Q: What does HSE06@PBE give for an ultrathin sheet of BiSbSe3?
A: The calculated minimum direct band gap is 1.310 eV.